Simulation summary

The etch step (*Ge)GeCl3 + Cl2(g) → *GeCl + GeCl4(g) (Cl2 breaking the last Ge-Ge back bond; once the site has reacted with 2 Cl2) on Si0.5Ge0.5(100)-(2×1), with one Cl on each dimer atom (at the Ge that starts bonded to Cl at 2.17, Cl at 2.17, Cl at 2.19 and Ge at 2.57 Å, whose 2.57 Å bond breaks, 1.22 nm² cell) was studied in r²SCAN+rVV10 (remark: includes the strain of a crowded layer; may include the relief of strain in an etched pit; one random arrangement of the alloy), where its change in the cell's outward dipole (after the step, with any gaseous product gone, from the surface before the step) equals 0.15 e Å.
C on O's site in rutile SnO2 (P42/mnm) (charge +3, spin 1/2, about C1 symmetry, nucleus: O with 3 Sn at 2.03 to 2.12 Å, 2.75 Å from the atom with the most spin) was studied in DFT-HSE06 (remark: this charge is never the stable one; a lower, rearranged state exists), where its principal ¹⁷O hyperfine value (smallest in size) equals -16.0 MHz, its principal ¹⁷O hyperfine value (middle in size) equals -16.4 MHz, its principal ¹⁷O hyperfine value (largest in size) equals -44.3 MHz and its core-polarization part of the isotropic ¹⁷O hyperfine coupling equals 7.53 MHz.
Within DFT-HSE06, substitutional cobalt (Co_C) in cubic diamond (carbon) (charge -2, spin 3/2, about Td symmetry, nucleus: C with 3 C at 1.49 Å and 1 Co at 1.78 Å, 1.78 Å from the atom with the most spin, mean of 4 alike) is found to have an isotropic ¹³C hyperfine coupling a of -5.14 MHz, an axial ¹³C hyperfine coupling b (A∥ = a + 2b) of 5.55 MHz, a net spin on the atom (in its Voronoi cell) of 0.115 electrons and a net p spin on the atom (in its PAW sphere) of 0.059 electrons.
loss of SiH3 from adsorbed SiH3CH3, giving CH3* and SiH3*, on Si-terminated NiSi2(111) already carrying 1.7 PF3 per nm² (A = 1.15 nm²) was studied in rev-vdW-DF2 (remark: this method missed its lab check on clean surfaces' barriers; it binds differently on the clean surface), where its energy of the transition state less that on the clean surface, both relative to the gas equals -0.08 eV.
Within DFT-r2SCAN, W at the Σ9 (221)[1-10] symmetric tilt grain boundary in fcc Ir (substituting for Ir 3.7 Å from the boundary plane, one solute atom per 0.89 nm²) (remark: this method missed its lab check) is found to have a segregation energy from a substitutional site in bulk Ir (negative if bound) of -0.20 eV.
The reaction Si-N + HBr → Si-Br + H-N of one molecule with one Si-N bond in amorphous-phase Si4O5N2 (single representative site, d(Si–N) = 1.73 Å, attacked Si coordination: 2 O + 2 N, leaving N coordination: 3 Si, ∠Si–N–Si = 107° and 129° to the breaking bond) was studied in r²SCAN on r²SCAN+rVV10 geometries (remark: the same calculation in r2SCAN+rVV10 missed its lab check on reaction energies; a learned potential made the glass; the attacked bond doesn't fully break), where its reaction energy (from the free gas and the empty glass, negative if favourable) equals 1.75 eV.
the reaction HfCp2(NH)Cl2* → Hf(HCl)Cp2NCl* on Hf/N-terminated HfN(100) was studied in rev-vdW-DF2 (remark: this method missed its lab check; the path's real top is probably higher; probably too high; only an estimate, as no saddle converged), where its activation barrier from the adsorbed reactant equals 3.19 eV.
Within r²SCAN-D4//ωB97X-D3(BJ), the reactant complex of the gas-phase ligand exchange Hf(N(CH3)2)4 + SiCl4 → Hf(N(CH3)2)3Cl + SiCl3N(CH3)2 (singlet) (remark: not checked against measurements) is found to have an enthalpy at 298 K relative to the separated reactants of -44.5 kJ/mol.